First-principles data

formula & method & favoured charge state q for EF in the middle of the gap [e] \\
\hline
2% biaxially compressed free-standing ML 2H-WSe2 containing one P_Se defect & rev-vdW-DF2 & -1 \\